Task: estimate the r2SCAN+U result for Li36Ni9Ge2O31 (C2) (remark: the magnetic order is undecided).
Answer: magnetic polarization J 0.10 T and energy by which FM order is favored over the best competing order -1 meV per magnetic atom

Task: estimate the DFT-r2SCAN result for Co2Si (Pnma).
Answer: magnetic polarization J 0.57 T, magnitude of the spin polarisation of the Fermi-level density of states 29 % and energy by which FM order is favored over the best competing order 16 meV per magnetic atom